Simulation summary

AM05 gives Ba2SnBi2 in Immm, #71 (remark: doubtful: it includes the strain energy of another functional's geometry) a ΔHf of -0.72 eV atom⁻¹.

LDA predicts that Sr2CoPd3Ge4 in P-4m2, #115 (remark: doubtful: it includes the strain energy of another functional's geometry) has a ΔHf of -0.64 eV atom⁻¹.

r²SCAN gives Ru3Ni2Cu in P3m1, #156 a ΔHf of 0.16 eV atom⁻¹.

r²SCAN+rVV10 predicts that HfZrTiVS8 in P2/m, #10 has a ΔHf of -1.56 eV atom⁻¹.

GGA-PBEsol gives Ag2TcF6 in P-3m1, #164 a ΔHf of -1.42 eV atom⁻¹.

LDA predicts that RbCaSbBr6 in P-31m, #162 (remark: doubtful: it includes the strain energy of another functional's geometry) has a ΔHf of -1.56 eV atom⁻¹.

LDA predicts that CdAu2Ga in P63/mmc, #194 (remark: doubtful: it includes the strain energy of another functional's geometry) has a ΔHf of -0.22 eV atom⁻¹.

LDA gives Sc2AlN3 in Cmc21 (remark: doubtful: it includes the strain energy of another functional's geometry) a ΔHf of -1.92 eV atom⁻¹.